compound & symmetry & theory & theoretical E$_{gap}$ [eV] & experiment \\
\hline
CaLaCrTiO6 & P21 & r2SCAN+U & 1.55 & - \\
Cl & Cmce & HSE & 3.69 & - \\
SbSe$_2$ & C2/m & HSE & 1.32 & - \\
ordered InSe$_{0.75}$S$_{0.25}$ & P6$_3$mc & HSE & 1.28 & - \\
V2GaN & P63/mmc & GGA-PBEsol & 0.00 & - \\
AsSe$_2$ & C2 & an optimally tuned hybrid with spin-orbit coupling & 2.19 & - \\
beta-Si$_3$N$_4$ & - & DD-r2SCANH & 6.97 & Si3N4 (amorphous): band gap = 5.0 eV (approximate value) \\
Ac3AlS6 & Cmc21 & HSE & 3.35 & - \\